DFT results

Within r²SCAN + Boltzmann transport with a constant mean free path, cubic TlSc3B (Pm-3m) (r2SCAN lattice parameters and atomic positions) (remark: this method missed its lab check) is found to have a low-field Hall coefficient R_0 at T = 295 K of 5.79 ×10⁻¹⁰ m³/C.